CoV5O12 (No. 1)
functional: r2SCAN+U
per-atom electron population of the occupied Co(3d) states: 7.1
centroid of the occupied Co 3d PDOS (E_VBM = 0): -4.42 eV
per-atom electron population of the occupied V(3d) states: 3.0
centroid of the occupied V 3d PDOS (E_VBM = 0): -5.06 eV
per-atom electron population of the occupied O(2p) states: 4.8
centroid of the occupied O 2p PDOS (E_VBM = 0): -4.99 eV

La2YNi (Cmcm)
functional: r2SCAN
per-atom electron population of the occupied Ni(3d) states: 8.8
centroid of the occupied Ni 3d PDOS (EF = 0): -1.96 eV

K2AgGeBr5 (No. 36)
functional: r2SCAN+rVV10
per-atom electron population of the occupied Ge(4p) states: 1.6
per-atom electron population of the occupied Br(4p) states: 5.5
centroid of the occupied Br 4p PDOS (E_VBM = 0): -2.42 eV

La6As3PS2 (No. 12)
functional: r2SCAN+rVV10
per-atom electron population of the occupied La(5d) states: 2.0
per-atom electron population of the occupied La(4f) states: 0.2
centroid of the occupied La 4f PDOS (EF = 0): -2.26 eV
per-atom electron population of the occupied As(4s) states: 1.5
centroid of the occupied As 4s PDOS (EF = 0): -10.38 eV
per-atom electron population of the occupied As(4p) states: 3.8

Fr2NiCl4 (No. 139)
functional: r2SCAN+U+rVV10
per-atom electron population of the occupied Ni(3d) states: 8.3
centroid of the occupied Ni 3d PDOS (E_VBM = 0): -2.90 eV
per-atom electron population of the occupied Cl(3p) states: 5.7
centroid of the occupied Cl 3p PDOS (E_VBM = 0): -1.10 eV

TiPd14Sn (P4/mmm)
functional: r2SCAN
per-atom electron population of the occupied Sn(5p) states: 2.5
centroid of the occupied Sn 5p PDOS (EF = 0): -4.36 eV

C12H12N2O5 (No. 2)
functional: r2SCAN+rVV10
per-atom electron population of the occupied C(2p) states: 2.7
centroid of the occupied C 2p PDOS (E_VBM = 0): -5.14 eV
per-atom electron population of the occupied H(1s) states: 0.6
centroid of the occupied H 1s PDOS (E_VBM = 0): -6.05 eV
per-atom electron population of the occupied O(2p) states: 4.4
centroid of the occupied O 2p PDOS (E_VBM = 0): -3.79 eV

Ce(HPO3)2 (P-3m1)
functional: r2SCAN+rVV10
per-atom electron population of the occupied P(3p) states: 1.4
centroid of the occupied P 3p PDOS (E_VBM = 0): -4.95 eV
per-atom electron population of the occupied O(2p) states: 4.9
centroid of the occupied O 2p PDOS (E_VBM = 0): -2.38 eV

Sr6N3ClF2 (No. 164)
functional: r2SCAN
per-atom electron population of the occupied N(2p) states: 4.9
centroid of the occupied N 2p PDOS (E_VBM = 0): -0.34 eV
per-atom electron population of the occupied Cl(3p) states: 5.7
centroid of the occupied Cl 3p PDOS (E_VBM = 0): -4.85 eV
per-atom electron population of the occupied F(2p) states: 5.8
centroid of the occupied F 2p PDOS (E_VBM = 0): -6.04 eV

Cs2AgPdBr5 (No. 123)
functional: r2SCAN+rVV10
per-atom electron population of the occupied Br(4p) states: 5.5
centroid of the occupied Br 4p PDOS (E_VBM = 0): -2.27 eV

Cs2SnAsH (P21/m)
functional: r2SCAN+rVV10
per-atom electron population of the occupied Cs(5p) states: 5.9
centroid of the occupied Cs 5p PDOS (E_VBM = 0): -9.76 eV
per-atom electron population of the occupied Sn(5s) states: 1.6
centroid of the occupied Sn 5s PDOS (E_VBM = 0): -6.77 eV
per-atom electron population of the occupied Sn(5p) states: 2.6
per-atom electron population of the occupied As(4s) states: 1.7

Ag4Au8In (Pmm2)
functional: r2SCAN
per-atom electron population of the occupied Ag(4d) states: 9.9
centroid of the occupied Ag 4d PDOS (EF = 0): -4.59 eV
per-atom electron population of the occupied Au(5d) states: 9.8
centroid of the occupied Au 5d PDOS (EF = 0): -4.28 eV
per-atom electron population of the occupied In(5s) states: 1.3
centroid of the occupied In 5s PDOS (EF = 0): -5.79 eV

Dy4Si2O7S3 (No. 141)
functional: r2SCAN
per-atom electron population of the occupied Dy(5d) states: 1.4
centroid of the occupied Dy 5d PDOS (E_VBM = 0): -4.02 eV
per-atom electron population of the occupied Si(3p) states: 0.9
centroid of the occupied Si 3p PDOS (E_VBM = 0): -6.36 eV
per-atom electron population of the occupied O(2p) states: 5.0
centroid of the occupied O 2p PDOS (E_VBM = 0): -4.73 eV

Nb5SnB2 (I4/mcm)
functional: r2SCAN
per-atom electron population of the occupied Nb(4d) states: 4.2
centroid of the occupied Nb 4d PDOS (EF = 0): -2.18 eV
per-atom electron population of the occupied Sn(5s) states: 1.2
centroid of the occupied Sn 5s PDOS (EF = 0): -8.39 eV
per-atom electron population of the occupied Sn(5p) states: 2.9
centroid of the occupied Sn 5p PDOS (EF = 0): -3.06 eV

Na3In3CrO8 (No. 166)
functional: r2SCAN+U
per-atom electron population of the occupied O(2p) states: 5.0
centroid of the occupied O 2p PDOS (E_VBM = 0): -2.16 eV

BaAg4As3 (P4/mmm)
functional: r2SCAN
per-atom electron population of the occupied As(4p) states: 4.1
centroid of the occupied As 4p PDOS (EF = 0): -3.20 eV

Au3SiP7 (No. 11)
functional: r2SCAN
per-atom electron population of the occupied Au(5d) states: 9.6
centroid of the occupied Au 5d PDOS (EF = 0): -5.40 eV
per-atom electron population of the occupied Si(3p) states: 2.7
centroid of the occupied Si 3p PDOS (EF = 0): -5.32 eV
per-atom electron population of the occupied P(3p) states: 3.5
centroid of the occupied P 3p PDOS (EF = 0): -5.34 eV

LaPtAl5 (No. 123)
functional: r2SCAN
per-atom electron population of the occupied Al(3p) states: 2.0
centroid of the occupied Al 3p PDOS (EF = 0): -3.57 eV

PuMgRuRh (No. 216)
functional: r2SCAN
per-atom electron population of the occupied Pu(6d) states: 2.9
centroid of the occupied Pu 6d PDOS (EF = 0): -3.12 eV
per-atom electron population of the occupied Pu(5f) states: 5.2
centroid of the occupied Pu 5f PDOS (EF = 0): -1.57 eV
per-atom electron population of the occupied Ru(4d) states: 7.5
centroid of the occupied Ru 4d PDOS (EF = 0): -2.17 eV

Sc2Cr4Ge5 (No. 72)
functional: r2SCAN
per-atom electron population of the occupied Ge(4p) states: 3.0
centroid of the occupied Ge 4p PDOS (EF = 0): -3.50 eV

CaLaPd2Al4 (No. 38)
functional: r2SCAN
per-atom electron population of the occupied La(5d) states: 2.2
centroid of the occupied La 5d PDOS (EF = 0): -2.14 eV
per-atom electron population of the occupied La(4f) states: 0.2
centroid of the occupied La 4f PDOS (EF = 0): -1.77 eV
per-atom electron population of the occupied Pd(4d) states: 9.3
centroid of the occupied Pd 4d PDOS (EF = 0): -3.96 eV

Mg14ZrAl (No. 187)
functional: r2SCAN
per-atom electron population of the occupied Zr(4d) states: 4.1
centroid of the occupied Zr 4d PDOS (EF = 0): -1.01 eV
per-atom electron population of the occupied Al(3p) states: 3.6
centroid of the occupied Al 3p PDOS (EF = 0): -2.54 eV

ZnCr2O(PO4)2 (No. 62)
functional: r2SCAN+U
per-atom electron population of the occupied O(2p) states: 5.0
centroid of the occupied O 2p PDOS (E_VBM = 0): -4.63 eV

gadolinium scandate (No. 148)
functional: r2SCAN
per-atom electron population of the occupied Gd(5d) states: 1.2
centroid of the occupied Gd 5d PDOS (E_VBM = 0): -2.14 eV
per-atom electron population of the occupied Gd(4f) states: 7.1
centroid of the occupied Gd 4f PDOS (E_VBM = 0): -1.94 eV
per-atom electron population of the occupied Sc(3d) states: 1.2
centroid of the occupied Sc 3d PDOS (E_VBM = 0): -2.05 eV

Zr4Co2Al5 (No. 10)
functional: r2SCAN
per-atom electron population of the occupied Zr(4d) states: 3.2
centroid of the occupied Zr 4d PDOS (EF = 0): -2.11 eV
per-atom electron population of the occupied Co(3d) states: 7.8
centroid of the occupied Co 3d PDOS (EF = 0): -2.14 eV
per-atom electron population of the occupied Al(3p) states: 2.2
centroid of the occupied Al 3p PDOS (EF = 0): -2.68 eV

Mn3Co2RhAs3 (No. 38)
functional: r2SCAN
per-atom electron population of the occupied Mn(3d) states: 5.6
centroid of the occupied Mn 3d PDOS (EF = 0): -3.26 eV
per-atom electron population of the occupied Co(3d) states: 8.0
centroid of the occupied Co 3d PDOS (EF = 0): -1.88 eV
per-atom electron population of the occupied Rh(4d) states: 8.4
centroid of the occupied Rh 4d PDOS (EF = 0): -3.04 eV

ZrAu9 (No. 12)
functional: r2SCAN
per-atom electron population of the occupied Zr(4d) states: 3.1
centroid of the occupied Zr 4d PDOS (EF = 0): -3.23 eV
per-atom electron population of the occupied Au(5d) states: 9.7
centroid of the occupied Au 5d PDOS (EF = 0): -4.55 eV

Sc4InSbN2 (No. 187)
functional: r2SCAN
per-atom electron population of the occupied Sb(5s) states: 1.6
centroid of the occupied Sb 5s PDOS (EF = 0): -10.20 eV
per-atom electron population of the occupied Sb(5p) states: 3.6
centroid of the occupied Sb 5p PDOS (EF = 0): -3.80 eV
per-atom electron population of the occupied N(2p) states: 4.2
centroid of the occupied N 2p PDOS (EF = 0): -4.29 eV

La8P3OSe4 (No. 166)
functional: r2SCAN+rVV10
per-atom electron population of the occupied La(5d) states: 1.9
centroid of the occupied La 5d PDOS (EF = 0): -2.92 eV
per-atom electron population of the occupied La(4f) states: 0.2
centroid of the occupied La 4f PDOS (EF = 0): -2.42 eV
per-atom electron population of the occupied P(3p) states: 3.7
centroid of the occupied P 3p PDOS (EF = 0): -2.69 eV

Ca2PaP3 (No. 12)
functional: r2SCAN
per-atom electron population of the occupied Pa(6d) states: 3.0
per-atom electron population of the occupied Pa(5f) states: 1.6
centroid of the occupied Pa 5f PDOS (E_VBM = 0): -0.58 eV
per-atom electron population of the occupied P(3p) states: 4.2
centroid of the occupied P 3p PDOS (E_VBM = 0): -1.19 eV

BaCa2Ga2Al3 (No. 194)
functional: r2SCAN
per-atom electron population of the occupied Ba(5p) states: 5.9
centroid of the occupied Ba 5p PDOS (EF = 0): -14.19 eV
per-atom electron population of the occupied Ga(4s) states: 1.4
centroid of the occupied Ga 4s PDOS (EF = 0): -5.86 eV
per-atom electron population of the occupied Ga(4p) states: 2.9
centroid of the occupied Ga 4p PDOS (EF = 0): -2.05 eV

GaS (Pnnm)
functional: r2SCAN
per-atom electron population of the occupied Ga(4s) states: 1.0
centroid of the occupied Ga 4s PDOS (E_VBM = 0): -6.85 eV
per-atom electron population of the occupied Ga(4p) states: 1.7
per-atom electron population of the occupied S(3p) states: 4.6
centroid of the occupied S 3p PDOS (E_VBM = 0): -3.10 eV